| Crystal | Space group | Case | Theory | Atomic volume [A^3/atom] |
|---|---|---|---|---|
| Zn₄AgAu₂ | R3̄m, No. 166 | - | r²SCAN | 17 |
| AlIn₃N₂P₂ | Cm, No. 8 | - | HSE | 19 |
| RhKTe₂ | P3̄m1, No. 164 | - | MACE-MPA-0 (machine-learned potential) | 29 |
| CrVB | Ima2, No. 46 | - | GGA-PBEsol | 10 |
| MoV₂Ti | F4̄3m, No. 216 | - | GGA-PBEsol | 14 |
| TaWTi2C4 | Pmm2 | - | r²SCAN | 11 |
| Ru₅NiFe₂ | I4/mmm, No. 139 | - | GGA-PBEsol | 12 |
| V4N3 | I4/mmm | - | GGA-PBEsol | 9 |
| Rb3LuBrCl5 | P1 | - | r²SCAN | 35 |
| ScCu4Ga | F-43m | - | HSE | 14 |
| Zn₂HgMg₂Se₅ | I4̄m2, No. 119 | 1 GPa | LDA+U | 24 |
| WNb₂TaP₄ | Pmm2, No. 25 | - | PET-OMat-S (machine-learned potential) | 16 |